At the HSE06 on r2SCAN geometries level, an In atom (bonded to 5 O; 3.80 Å from the defect) at an O vacancy holding one H (charge +1; as H on metal; the missing O was bonded to 2 In and 1 Ga; nearest metals Ga at 1.8 Å, In at 2.3 Å, In at 2.4 Å, Ga at 3.3 Å and In at 3.4 Å) in a-InGaZnO4 (low density, 5.24 g/cc) (remark: such values missed their lab check, which had only other elements; a learned potential made the glass) shows a quadrupole coupling C_Q of ¹¹⁵In of 173 MHz.
At the LAK on r2SCAN geometries level, an In atom (bonded to 5 O; 3.36 Å from the defect) at interstitial H (charge +1; as a hydroxyl; nearest metals Ga at 2.3 Å, In at 2.4 Å, Ga at 2.5 Å, Ga at 2.8 Å and In at 3.0 Å) in In-Ga-Zn oxide (amorphous, 2:1:1 metal atomic ratio) (remark: such values missed their lab check, which had only other elements; a learned potential made the glass) shows a quadrupole coupling C_Q of ¹¹⁵In of 219 MHz.
At the r2SCAN level, an In atom (bonded to 5 O; 3.69 Å from the defect) at an O vacancy (charge +2; the missing O was bonded to 3 In; nearest metals In at 1.9 Å, In at 2.2 Å, In at 2.6 Å, In at 3.5 Å and In at 3.7 Å) in In-Ga-Zn oxide (amorphous, 10:1:1 metal atomic ratio) (remark: such values missed their lab check, which had only other elements; a learned potential made the glass; the structure isn't a minimum in HSE06; includes a lasting rearrangement of the glass) shows a quadrupole coupling C_Q of ¹¹⁵In of -218 MHz and a field-gradient asymmetry η of 0.46.
According to LAK on r2SCAN geometries, an In atom (bonded to 6 O at 2.05 to 2.54 Å) in amorphous In-Ga oxide (In:Ga = 1:1) (defect-free, quenched sample 1) (remark: such values missed their lab check, which had only other elements; a learned potential made the glass) has a quadrupole coupling C_Q of ¹¹⁵In of 289 MHz.
According to r2SCAN with semicore states, an In atom (bonded to 5 O at 2.02 to 2.29 Å) in amorphous In-Ga-Zn oxide (In:Ga:Zn = 4:1:1) (defect-free, quenched sample 1) (remark: such values missed their lab check, which had only other elements; a learned potential made the glass) has a quadrupole coupling C_Q of ¹¹⁵In of -266 MHz.
At the LAK on r2SCAN geometries level, an In atom (bonded to 5 O; to 6 O without the defect; 2.49 Å from the defect) at interstitial H (charge +1; as a hydroxyl; nearest metals In at 2.5 Å, In at 2.6 Å, Ga at 2.6 Å, In at 2.6 Å and In at 2.7 Å) in In-Ga-O in the amorphous phase (In:Ga at. ratio 2:1) (remark: such values missed their lab check, which had only other elements; a learned potential made the glass) shows a quadrupole coupling C_Q of ¹¹⁵In of 214 MHz.
At the HSE06 on r2SCAN geometries level, an In atom (bonded to 4 O; to 5 O without the defect; 2.43 Å from the defect) at an O vacancy holding one H (charge +1; as H on metal; the missing O was bonded to 3 In; nearest metals In at 2.1 Å, In at 2.2 Å, In at 2.4 Å, In at 3.1 Å and In at 3.2 Å) in In-Ga-Zn oxide (amorphous, 4:2:3 metal atomic ratio) (remark: such values missed their lab check, which had only other elements; a learned potential made the glass) shows a quadrupole coupling C_Q of ¹¹⁵In of 209 MHz.
At the LAK on r2SCAN geometries level, an In atom (bonded to 5 O; 2.77 Å from the defect) at interstitial H (charge +1; as a hydroxyl; nearest metals Zn at 2.4 Å, Ga at 2.4 Å, In at 2.4 Å, Ga at 2.8 Å and In at 2.8 Å) in In-Ga-Zn oxide (amorphous, 1:2:1 metal atomic ratio) (remark: such values missed their lab check, which had only other elements; a learned potential made the glass) shows a quadrupole coupling C_Q of ¹¹⁵In of -164 MHz.
At the r2SCAN level, an In atom (bonded to 4 O; to 5 O without the defect; 2.09 Å from the defect) at an O vacancy holding one H (charge +1; as H on metal; the missing O was bonded to 3 In and 1 Zn; nearest metals Zn at 2.0 Å, In at 2.1 Å, In at 2.2 Å, In at 2.7 Å and Zn at 2.8 Å) in In-Zn-O in the amorphous phase (In:Zn at. ratio 1:3) (remark: such values missed their lab check, which had only other elements; a learned potential made the glass) shows a quadrupole coupling C_Q of ¹¹⁵In of -288 MHz and a field-gradient asymmetry η of 0.55.
According to r2SCAN with semicore states, an In atom (bonded to 6 O at 2.10 to 2.34 Å) in In-Ga-Zn oxide (amorphous, 1:4:1 metal atomic ratio) (quenched, defect-free, sample ID 1) (remark: such values missed their lab check, which had only other elements; a learned potential made the glass) has a quadrupole coupling C_Q of ¹¹⁵In of -215 MHz.
According to r2SCAN, an In atom (bonded to 5 O; 3.53 Å from the defect) at interstitial H (charge +1; as a hydroxyl; nearest metals Ga at 2.5 Å, Zn at 2.6 Å, In at 2.7 Å, In at 2.9 Å and In at 3.1 Å) in amorphous In-Ga-Zn oxide (In:Ga:Zn = 3:1:1) (remark: such values missed their lab check, which had only other elements; a learned potential made the glass) has a quadrupole coupling C_Q of ¹¹⁵In of -282 MHz and a field-gradient asymmetry η of 0.30.
According to r2SCAN, an In atom (bonded to 6 O; 3.07 Å from the defect) at interstitial H (charge -1; as a hydroxyl; nearest metals Zn at 2.2 Å, In at 2.6 Å, Zn at 2.9 Å, In at 3.1 Å and In at 3.1 Å) in In-Zn-O in the amorphous phase (In:Zn at. ratio 2:1) (remark: such values missed their lab check, which had only other elements; a learned potential made the glass; the structure isn't a minimum in HSE06; it may ionize in a larger cell; metals trap two of the electrons, and in HSE06 such forms are almost never as stable as charge +1; includes a lasting rearrangement of the glass) has a quadrupole coupling C_Q of ¹¹⁵In of -126 MHz and a field-gradient asymmetry η of 0.60.
According to HSE06 on r2SCAN geometries, an In atom (bonded to 5 O and 1 H; to 6 O without the defect; 1.88 Å from the defect) at an O vacancy holding one H (charge -1; as H on metal; the missing O was bonded to 3 In and 1 Zn; nearest metals Zn at 1.9 Å, In at 2.2 Å, In at 2.6 Å, In at 3.1 Å and Zn at 3.7 Å) in In-Ga-Zn oxide (amorphous, 1:1:2 metal atomic ratio) (remark: such values missed their lab check, which had only other elements; a learned potential made the glass; metals trap two of the electrons, and in HSE06 such forms are almost never as stable as charge +1; includes a lasting rearrangement of the glass) has a quadrupole coupling C_Q of ¹¹⁵In of 206 MHz.
At the HSE06 on r2SCAN geometries level, an In atom (bonded to 6 O; 3.43 Å from the defect) at interstitial H (charge -1; as H on metal; nearest metals In at 1.8 Å, In at 1.9 Å, Ga at 2.7 Å, Ga at 3.2 Å and In at 3.4 Å) in In-Ga-Zn oxide (amorphous, 2:2:1 metal atomic ratio) (remark: such values missed their lab check, which had only other elements; a learned potential made the glass; usually not the lowest form at this charge) shows a quadrupole coupling C_Q of ¹¹⁵In of -58 MHz.
At the LAK on r2SCAN geometries level, an In atom (bonded to 4 O; 3.67 Å from the defect) at an O vacancy (charge 0; the missing O was bonded to 1 In, 1 Ga and 2 Zn; nearest metals In at 1.4 Å, Zn at 1.8 Å, Zn at 2.6 Å, Ga at 3.0 Å and Ga at 3.6 Å) in In-Ga-Zn oxide (amorphous, 3:1:2 metal atomic ratio) (remark: such values missed their lab check, which had only other elements; a learned potential made the glass) shows a quadrupole coupling C_Q of ¹¹⁵In of 261 MHz.
At the r2SCAN with semicore states level, an In atom (bonded to 6 O at 2.15 to 2.33 Å) in amorphous In-Ga oxide (In:Ga = 3:1) (defect-free, quenched sample 1) (remark: such values missed their lab check, which had only other elements; a learned potential made the glass) shows a quadrupole coupling C_Q of ¹¹⁵In of 171 MHz.